We ran HSE06 + transition-state theory with r2SCAN prefactors on H interstitial in an amorphous In-Ga mixed oxide (In:Ga = 1:2 by moles of metal) (site average) (remark: a learned potential made the glass; not checked against measurements; leaves out hops that are too fast for the theory, which lowers the mean) and found that its log10 of the lowest-barrier hop's rate per second (charge +1, the proton moves to another O, at 250 °C) is 6.0 and its log10 of the lowest-barrier hop's rate per second (charge +1, the proton moves to another O, at 400 °C) is 7.6.
We ran HSE06 (relaxed in HSE06) + transition-state theory with r2SCAN prefactors on an O vacancy in amorphous In-Mg-Zn oxide (In:Mg:Zn = 3:1:2) (mean over sites) (remark: a learned potential made the glass; not checked against measurements) and found that its log10 of the lowest-barrier hop's rate per second (charge +2, the vacancy moves, at 100 °C) is 2.8, its log10 of the lowest-barrier hop's rate per second (charge +2, the vacancy moves, at 250 °C) is 5.7 and its log10 of the lowest-barrier hop's rate per second (charge +2, the vacancy moves, at 400 °C) is 7.4.
We ran r2SCAN + transition-state theory on O interstitial in an amorphous In-Ga mixed oxide (In:Ga = 2:1 by moles of metal) (site average) (remark: a learned potential made the glass; not checked against measurements; it may sooner change its charge at some sites; a lower hop is often missed) and found that its log10 of the lowest-barrier hop's rate per second (charge -2, the spare oxide ion moves on, at 100 °C) is 3.2, its log10 of the lowest-barrier hop's rate per second (charge -2, the spare oxide ion moves on, at 250 °C) is 6.0 and its log10 of the lowest-barrier hop's rate per second (charge -2, the spare oxide ion moves on, at 400 °C) is 7.6.
We ran r2SCAN + transition-state theory on vacant O site in amorphous Sn–Zn oxide (Sn:Zn = 1:2) (site average) (remark: a learned potential made the glass; not checked against measurements) and found that its log10 of the lowest-barrier hop's rate per second (charge +2, the vacancy moves, at 100 °C) is 6.4, its log10 of the lowest-barrier hop's rate per second (charge +2, the vacancy moves, at 250 °C) is 8.3 and its log10 of the lowest-barrier hop's rate per second (charge +2, the vacancy moves, at 400 °C) is 9.3.
When one H atom captured in an O vacancy in a-InSnZnO_x (In:Sn:Zn = 1:1:1) (site average) is calculated with HSE06 + transition-state theory with r2SCAN prefactors (remark: a learned potential made the glass; not checked against measurements; in r2SCAN it would probably ionise first at some sites), the log10 of the lowest-barrier hop's rate per second (charge +1, H moves among the metals, at 100 °C) is -13.9, the log10 of the lowest-barrier hop's rate per second (charge +1, H moves among the metals, at 250 °C) is -6.1 and the log10 of the lowest-barrier hop's rate per second (charge +1, H moves among the metals, at 400 °C) is -1.7.
We ran HISS + transition-state theory with r2SCAN prefactors on (H2)_i in amorphous In–Ga–Zn–O (In:Ga:Zn = 4:2:3) (averaged over sites bordering voids) (remark: a learned potential made the glass; not checked against measurements) and found that its log10 of the lowest-barrier hop's rate per second (charge 0, H2 moves to another place, at 100 °C) is -6.0, its log10 of the lowest-barrier hop's rate per second (charge 0, H2 moves to another place, at 250 °C) is -0.7 and its log10 of the lowest-barrier hop's rate per second (charge 0, H2 moves to another place, at 400 °C) is 2.2.
When an O vacancy holding one H in amorphous Ga-Sn-Zn oxide (Ga:Sn:Zn = 1:2:4) (mean over sites) is calculated with DD-PBE0 + transition-state theory with r2SCAN prefactors (remark: a learned potential made the glass; not checked against measurements), the log10 of the lowest-barrier hop's rate per second (charge +1, from H on metal to a hydroxyl, at 100 °C) is -5.0, the log10 of the lowest-barrier hop's rate per second (charge +1, from H on metal to a hydroxyl, at 250 °C) is 0.2 and the log10 of the lowest-barrier hop's rate per second (charge +1, from H on metal to a hydroxyl, at 400 °C) is 3.2.
We ran DD-PBE0 + transition-state theory with r2SCAN prefactors on oxygen vacancy (V_O) in amorphous indium gallium zinc oxide with In:Ga:Zn = 5:1:6 (site average) (remark: a learned potential made the glass; not checked against measurements; leaves out hops that are too fast for the theory, which lowers the mean) and found that its log10 of the lowest-barrier hop's rate per second (charge +2, the vacancy moves, at 250 °C) is 7.7 and its log10 of the lowest-barrier hop's rate per second (charge +2, the vacancy moves, at 400 °C) is 8.9.